First-principles data

- MoOCl4 adsorbed on the silicon-terminated (112) face of tetragonal MoSi2 already covered with 6.5 chlorine atoms per square nanometer, cell cross-section 1.24 nm^2: optB88-vdW//rev-vdW-DF2 (remark: the same calculation in rev-vdW-DF2 missed its lab check on clean surfaces; the surface itself rearranges; the layer rearranges into a higher form than its reference, and a lower one may exist; an adsorbed state may be short-lived; may include a further rebuilding of the surface) adsorption energy (negative values indicate binding) -1.30 eV
- a-In-Ga-O (cation ratio In:Ga = 1:2), nearest metal to an H on metal at an O vacancy holding two H (charge +2): LAK ΔSCF on r2SCAN geometries (remark: not checked against measurements; a learned potential made the glass; without the cell's charged background, about 0.2 eV higher per unit of positive charge; some sites aren't minima in HSE06; some sites include a lasting rearrangement of the glass) avg. ΔBE(Ga 2p) (8 Ga sites, vs. mean Ga BE of the defect-free film) 0.21 eV, min. ΔBE(Ga 2p) (8 Ga sites, vs. mean Ga BE of the defect-free film) -0.04 eV, Ga 2p core-level binding energy shift relative to the Ga average in the defect-free film (maximum over 8 sites where the atom is Ga) 0.52 eV, Ga 2p core-level shift (CLS) from the mean Ga 2p binding energy of the defect-free film, averaged over the 4 sites with 3 O and 1 H nearest neighbours 0.20 eV, Ga 2p core-level shift (CLS) from the mean Ga 2p binding energy of the defect-free film, averaged over the 4 sites with 4 O and 1 H nearest neighbours 0.23 eV
- heavily carbon-doped GaAlAs2 (P-4m2) with 6.25% arsenic-site substitution (1.4×10²¹ cm⁻³), ordered alloy, periodic dopants in charge state q = 0, undoped lattice parameters from r2SCAN, w/o SOC: r²SCAN (remark: the same calculation in HSE06 missed its lab check) rigid-band c-axis hole optical mass of the dopant-free host at the same carrier concentration 0.510 m₀, optical effective mass in the plane normal to c of the pure host with the Fermi level rigidly shifted to give the same hole density 0.510 m₀
- clean Sc2O3(111) surface of the bixbyite phase, reaction Sc* + 3 CH3OH(g) → Sc vacancy holding 3 H + Sc(OCH3)3(g) at a top Sc atom (originally bonded to 5 O), 1.67 nm^2 surface supercell: rev-vdW-DF2//r2SCAN+rVV10 (remark: r2SCAN+rVV10 missed its lab check on which materials etch) overall energy of reaction per atom etched 1.25 eV
- ferroelectric orthorhombic HfO2, missing oxygen atom neighboring a lanthanum-for-hafnium substitution, global-minimum configuration found for each charge state: r²SCAN (remark: not checked against measurements) min eig(P_ij), elastic dipole tensor, q = -1, E_F − E_VBM = 0 (positive for expansion) 9.7 eV, P_2 (principal elastic dipole components ordered P_1 ≤ P_2 ≤ P_3, positive = expansive), q = -1, E_F = E_VBM 15.0 eV, largest elastic dipole eigenvalue at charge -1, Fermi energy at the valence-band maximum (positive if the lattice expands) 17.2 eV
- hydroxylated hexagonal La2O3(0001) surface with 10.0 OH/nm², reaction O-H* + O-La(C5H5)2* → (O)2La(C5H5)* + CpH (later ligand exchange; following O-H* + LaCp3 → O-La(C5H5)2* + CpH; the grafted La is bonded to one O and two OH of the surface), periodic surface cell, 1.20 nm²: HSE06-D3(BJ)//r2SCAN+rVV10 (remark: not checked against measurements) net reaction energy to the desorbed, separated products 1.89 eV, ΔE_rxn (separated products, best site found) 1.74 eV, energy change of reaction up to the adsorbed products 1.08 eV, product desorption energy 0.81 eV
- gaseous Zn(CH2SiMe3)Cl, name: chloro(trimethylsilylmethyl)zinc: binary-encounter-Bethe (BEB) theory on Hartree-Fock orbitals with an ωB97M-V threshold (remark: this method missed its lab check) maximum total electron-impact ionization cross section 20.0 Å²
- (101) surface of α-cristobalite SiO2 with 4.9 Q³ silanols/nm², band of the skeletal bend at C bonded to O and Ru (mixed with the skeletal bend at Ru bonded to seven C and O; antisymmetric Ru-C stretch of C bonded to O and Ru; the 2nd highest in wavenumber of 3 such; one mode per cell) at the reacting site before the step O-Ru(C5H5)(CO)2* + H2O → O-Ru(OH)(CO)2* + CpH (earlier: RuCpEt(CO)2 binds at O-H and loses Et as C2H6), supercell cross-section 1.6 nm²: rev-vdW-DF2 (remark: not checked against measurements) infrared band strength per cell for out-of-plane polarisation 0.4 km/mol
- MgO (space group Fm-3m), Ga on Mg's site next to a vacancy of Mg, charge +2, spin 3/2, about C2v symmetry, nucleus: Ga with 6 O at 1.97 to 2.10 Å, part of the defect, 3.58 Å from the atom with the most spin: r2SCAN on HSE06 geometries ⁶⁹Ga quadrupole coupling constant -6.01 MHz, net unpaired spin inside the atomic Voronoi polyhedron -0.001 electrons
- the reaction Ni(CH3)Cl* + H* → NiCl* + CH4* on Ni(111): optB88-vdW//rev-vdW-DF2 (remark: the same calculation in rev-vdW-DF2 missed its lab check; the saddle is only one stage's, and another may be higher; DFT didn't follow the whole path) activation energy relative to the separately adsorbed reactants 0.55 eV
- amorphous In-Ga oxide (In:Ga = 1:1), O atom (bonded to 2 In and 1 Ga at 1.84 to 2.20 Å), defect-free, quenched sample 6: HSE06 on r2SCAN geometries (remark: such values missed their lab check; a learned potential made the glass) nuclear quadrupole coupling constant C_Q of ¹⁷O 6.30 MHz
- diamond cubic Si (space group Fd-3m), Bi on Si's site next to S on Si's site, in its lowest form at each charge: r²SCAN algebraically smallest eigenvalue of P_ij, the elastic dipole tensor, in the 0 charge state (positive if the crystal expands) 4.8 eV, P_2 (q = 0), elastic dipole tensor eigenvalue with P_1 ≤ P_2 ≤ P_3 (positive for expansion) 4.8 eV, largest principal value of the elastic dipole tensor in charge state 0 (positive for lattice expansion) 13.5 eV
- HCl-mediated Ti–N bond cleavage in water of Ti(NH2)3–NHTi(NH2)3, a cluster representing a nitrogen-rich titanium nitride, direct mechanism with no adduct intermediate, 3 additional explicit waters, preformed etchant complex at 1 mol/L: r2SCAN-D4/SMD//B3LYP-D4 (remark: this method missed its lab check; includes the metal's uptake of water; the metal may hold too few waters; forms with a further bridge, which can be much lower, were left out) G(reactant complex) − G(separated reactants) at 25 °C -423.9 kJ mol⁻¹, relative Gibbs free energy of the Ti–N cleavage TS at 25 °C (separated reactants = 0) -359.2 kJ mol⁻¹, relative free energy of the product complex (PC) at 25 °C, with the sum of the isolated reactants set to zero -410.2 kJ mol⁻¹
- rutile MgF2, bromine-for-fluorine substitution: r2SCAN with HSE06 band edges minimum stable charge state 0.00 e
- Ta2N (space group P-3m1, #164), unsupported Ø 0.58 nm nanowire with [2-1-10] axial orientation, made, 6 atoms per unit cell, composition Ta4N2, T = 300 K, transport along the wire axis, projected onto atomic spheres: r²SCAN (remark: magnetic here, unlike the bulk, perhaps spuriously) proportion of the total ballistic conductance G_bal on atoms with reduced coordination 58.0 %
- wurtzite AlN (space group P63mc), Mg on Al's site next to Y on Al's site, charge 0, spin 1/2, about Cs symmetry, nucleus: N with 3 Al at 1.85 to 1.88 Å and 1 Y at 2.14 Å, 3.7 Å from the atom with the most spin, mean of 2 alike: HSE ¹⁴N isotropic hyperfine coupling constant 0.70 MHz, ¹⁴N anisotropic hyperfine constant b (A∥ = a + 2b) 1.16 MHz, e²Qq/h (¹⁴N) -1.05 MHz, asymmetry parameter η 0.06, net unpaired spin inside the atomic Voronoi polyhedron 0.021 electrons, site-projected net spin of s character (PAW sphere) 0.001 electrons